Calculated properties

When Sc2AlN3 (I4/mmm) (+2.25% uniaxial strain along [001]) is calculated with HSE06 (remark: doubtful: two programs disagree under PBEsol), the lowest optical phonon at the zone centre (negative if imaginary) is 111.0 cm⁻¹.
We ran HSE06 on LaYSbC2 (I4mm) and found that its calculated band gap is 0.0 eV.
We ran PBEsol on ScZrIn (Cmcm) and found that its density of states within about 0.4 eV of the Fermi level is 1.195 states/eV per atom.
When Mg₄AuCu (I422) is calculated with PBEsol (remark: without LO-TO splitting), the highest zone-center phonon frequency is 264 cm-1.